First-principles data

Q: What does AM05 give for MgGaN in P4/nmm?
A: The electronic DOS in a window of about ±0.4 eV centered on the Fermi energy is 0.077 states/eV per atom.

Q: What does LAK give for WNb2AlC2 in P3m1?
A: The electronic DOS in a window of about ±0.4 eV centered on the Fermi energy is 0.400 states/eV per atom.

Q: What does PBEsol give for Ni2SnPb7 in C2?
A: The electronic DOS in a window of about ±0.4 eV centered on the Fermi energy is 0.571 states/eV per atom and the max. Γ phonon freq. (computed cell) is 173.3 1/cm.

Task: estimate the revTPSS result for In4Ni4BiSb3 in P-43m.
Answer: electronic DOS in a window of about ±0.4 eV centered on the Fermi energy 0.432 states/eV per atom